Calculated properties

1. Sr6RhPt (P-31c): r2SCAN a-axis length 7.366 Å, c 14.19 Å